First-principles data

crystal  space group  theory  result
Ca<sub>2</sub>Rh<sub>5</sub>GaSi<sub>2</sub>  P4/mbm, tetragonal  r2SCAN  average Bader volume of Ca 11.9 Å³; average Bader volume of Rh 19.8 Å³; average Bader volume of Ga 14.0 Å³; average Bader volume of Si 10.5 Å³
Sc<sub>3</sub>TiIn<sub>4</sub>  P4/mmm, tetragonal  r2SCAN  magnetic polarization J 0.038 T; spin polarization ratio at the Fermi level 36 %
LiTlHfCl<sub>6</sub>  P-31c, trigonal  r2SCAN+rVV10 shifted to the HSE06 gap  direct-transition absorption onset at α = 1 × 10⁴ cm⁻¹ 4.65 eV; theoretical absorption onset energy minus bandgap 0.32 eV; direct-transition absorption onset at α = 10 × 10⁴ cm⁻¹ 4.76 eV; α<sub>dir</sub>(589 nm) 0.00 per μm; ideal PCE at 0.5 μm absorber thickness (direct transitions only) 0.0 %
NaV(SO4)2  R-3  r2SCAN+U  300 K effective density of valence-band states N<sub>V</sub> 6.5e+20 cm^-3; splitting between the top valence band and the next same-spin band 0.12 eV; energy separation between the spin-up and spin-down valence-band maxima 1.45 eV
K<sub>2</sub>CrNpTe<sub>4</sub>  P2/m, monoclinic  r2SCAN+rVV10  net spin moment 0.88 Bohr magnetons per atom
ZrSnSe<sub>3</sub>S  Pmn2<sub>1</sub>, orthorhombic  r2SCAN+rVV10  bulk modulus (K) 24.6 GPa
Ho<sub>3</sub>Co<sub>2</sub>Zn<sub>4</sub>  C2/m, monoclinic  r2SCAN  AFM transition temperature T<sub>N</sub> with 4f local moments omitted 425 K; T<sub>MF</sub> (4f moments excluded) 523 K; paramagnetic Curie temperature θ<sub>p</sub> with 4f moments omitted -145 K; spin-wave bandwidth 386 meV; spin-wave velocity along the fastest direction 120 km s⁻¹
Zr<sub>2</sub>Cu<sub>3</sub>AuAl<sub>2</sub>  P3m1, trigonal  r2SCAN  average Bader volume of Zr 14.3 Å³; average Bader volume of Cu 17.6 Å³; average Bader volume of Au 26.3 Å³; average Bader volume of Al 10.6 Å³
C<sub>6</sub>H<sub>17</sub>Ag<sub>2</sub>N<sub>3</sub>O<sub>5</sub>S<sub>2</sub>  P2<sub>1</sub>, monoclinic  r2SCAN+rVV10  average Bader volume of Ag 21.3 Å³; average Bader volume of C 6.8 Å³; average Bader volume of O 17.9 Å³; average Bader volume of N 13.9 Å³; average Bader volume of H 3.8 Å³; average Bader volume of S 23.2 Å³
Sc<sub>6</sub>Au<sub>5</sub>In  Immm, orthorhombic  r2SCAN  bare plasma frequency ω<sub>pl</sub> 4.04 eV; root-mean-square Fermi velocity 4.67 ×10⁵ m/s; interconnect figure of merit ρλ 14.8 ×10⁻¹⁶ Ω m²; ω<sub>p</sub>,min 3.92 eV; largest principal plasma frequency 4.27 eV; ρλ product along the best axis 13.7 ×10⁻¹⁶ Ω m²
Ca<sub>2</sub>Ni<sub>4</sub>Ga<sub>3</sub>Ge  P-4m2, tetragonal  r2SCAN  maximum ρλ over the transport axes 25.4 ×10⁻¹⁶ Ω m²; current spin polarization 17 %
Ba<sub>2</sub>PtAg<sub>2</sub>  C2/m, monoclinic  r2SCAN  closest Ag–Ag contact distance 2.73 angstrom; shortest Pt–Ag distance 2.76 angstrom; shortest Ba–Pt distance 3.23 angstrom